Simulation summary

hybrid DFT (HSE06) run on Zn₂Cr₃GaSe₈ (space group R-3m), neutral vacant zinc site (Va_Zn), 28-atom cell (remark: not the ground state; doubtful: the moment doesn't fit the electron count, so bands are partly filled on this k-mesh) finished: calculated width of the largest electronic gap close to E_F = 0.498 eV, calculated HOMO-LUMO gap = 0.000 eV, net magnetic moment of the simulation cell (spin only) = 16.25 μB, highest spin moment of any atom = 3.171 μB
DFT (r2SCAN) run on wurtzite CdS, zirconium on the cadmium site (Zr_Cd), 1 in 18 (remark: doubtful: the moment doesn't fit the electron count, so bands are partly filled on this k-mesh) finished: calculated width of the largest electronic gap close to E_F = 1.769 eV, calculated HOMO-LUMO gap = 0.000 eV; vs experiment: undoped CdS (P63mc): band gap = 2.42 eV (bulk)
r2SCANh run on SrTa₄O₁₁ (space group P6₃22), carbon on the oxygen site (C_O) (site 3 of 3), 1 in 22 finished: calculated width of the largest electronic gap close to E_F = 2.406 eV, calculated HOMO-LUMO gap = 2.406 eV, net magnetic moment of the simulation cell (spin only) = 2 μB
hybrid DFT (HSE06) run on InGa₂Al₄N₇ (space group R3m), neutral vacant aluminum site (Va_Al) (site 3 of 4), 42-atom cell finished: calculated width of the largest electronic gap close to E_F = 1.152 eV, calculated HOMO-LUMO gap = 0.185 eV, net magnetic moment of the simulation cell (spin only) = 3 μB, highest spin moment of any atom = 0.591 μB